{"formula": "La2NiSn3", "sg": "Pmm2, No. 25", "xc": "r²SCAN+rVV10", "density of states N(E) averaged over approximately EF ± 0.2 eV [states/eV per atom]": 0.455}
{"formula": "chalcopyrite magnesium silicon arsenide", "case": "applied [001]–[100] shear of +1.8%", "xc": "SevenNet-l3i5+D3(BJ) (machine-learned potential)", "elastic strain energy [meV atom⁻¹]": 0.692, "τ [GPa]": 0.532}
{"formula": "Ca2RhPdZn", "sg": "Cm, No. 8", "xc": "r2SCAN meta-GGA", "calculated bandgap energy [eV]": 0.00}
{"formula": "Mg3ZnS2Te2", "sg": "R3m, No. 160", "xc": "r2SCAN meta-GGA", "E_form [eV/atom]": -1.18}
{"formula": "Mo2Al3", "sg": "C2/m, No. 12", "xc": "DFT (PBEsol)", "vL (polycrystal) [km/s]": 6.560, "polycrystalline transverse sound velocity [km/s]": 3.413, "Debye temperature (elastic) [K]": 461.9}
{"formula": "KNaTiF6", "sg": "P312, No. 149", "case": "biaxial ε∥ = +3%, (10-10) plane", "xc": "r2SCAN meta-GGA", "minimum optical phonon frequency ω_min at the Γ point (imaginary modes negative) [cm⁻¹]": 62.33, "⟨ε∞⟩": 1.935, "static refractive index n(0) averaged over directions": 1.391}
{"formula": "MnGaGe", "sg": "P4/nmm, No. 129", "xc": "r²SCAN+rVV10", "density of states N(E) averaged over approximately EF ± 0.2 eV [states/eV per atom]": 0.500, "spin polarization near EF [%]": -14.56, "maximum site-projected spin moment [μB]": 3.175, "measured": "ordered moment 1.66 μB (Cu2Sb type, for Mn, M(I) site)"}
{"formula": "Pt5Rh", "sg": "P-62m, No. 189", "xc": "DFT (PBEsol)", "volume per atom [Å^3/atom]": 14.9}